DFT results

According to SevenNet-l3i5 (machine-learned potential), RbLi2Sb (Fm-3m) has a formation energy of -0.41 eV per atom.

At the PBEsol level, TiPt2Cu (I4/mmm) shows a formation energy of -0.78 eV per atom.

At the r2SCAN level, Lu2S2Te (Immm, No. 71) shows a formation energy of -2.08 eV per atom.

According to PET-OMAD-S (machine-learned potential), ZrTaC2 (P4mm) has a formation energy of -0.84 eV per atom.

At the optB88-vdW level, In2Al5As4Bi3 (R3m, No. 160) (remark: doubtful: it includes the strain energy of another functional's geometry) shows a formation energy of -0.19 eV per atom.

According to r2SCAN+rVV10, NiTaF6 (Fm-3m, No. 225) (remark: doubtful) has a formation energy of -2.83 eV per atom.

According to PBEsol+D3, LiH3S2 (C2/m, No. 12) has a formation energy of -0.59 eV per atom.

According to LDA, Ba4O3F2 (C2/m, No. 12) (remark: doubtful: it includes the strain energy of another functional's geometry) has a formation energy of -3.24 eV per atom.

According to r2SCAN, SrPbHf2S4O2 (Imm2, No. 44) has a formation energy of -2.19 eV per atom.

According to r2SCAN+SOC, TiNb2C2 (Immm, No. 71) has a formation energy of -0.75 eV per atom.

According to PET-OMAD-S (machine-learned potential), TiNb5In2 (I4/mmm) has a formation energy of -0.01 eV per atom.

According to PBEsol, silver metavanadate (Cm, No. 8) has a formation energy of -1.62 eV per atom.